First-principles data

* [Ga(C3H2O4)2(H2O)2]− in water, octahedral, singlet, ligand bound by 4 carboxyl O; ligand, in any protonation state: malonate: B3LYP-D4/C-PCM with 12 explicit outer waters mean bond length from Ga to the ligand's carboxyl O 1.972 Å, mean bond length from Ga to water 2.009 Å, number of hydrogen bonds donated to the outer waters 4, number of hydrogen bonds accepted from the outer waters 8
* Ga(C3H6NO3)(H2O)4²⁺ (aq), octahedral, singlet, ligand bound by 1 amine N and 1 carboxyl O, protonated at alcohol O; ligand, in any protonation state: L-serinate: B3LYP-D4/C-PCM with 12 explicit outer waters mean bond length from Ga to the ligand's carboxyl O 1.974 Å, mean bond length from Ga to the ligand's amine N 2.065 Å, mean bond length from Ga to water 2.016 Å, number of hydrogen bonds donated to the outer waters 10, number of hydrogen bonds accepted from the outer waters 3